Computed values

Si-doped (21-31) twin boundary in hcp Ru, segregant areal density 1.07 nm^-2
functional: RPBE
remark: the same calculation in r2SCAN missed its lab check
solute segregation energy from its most stable site in bulk Ru to the most favourable segregation site (negative for exothermic segregation): -1.08 eV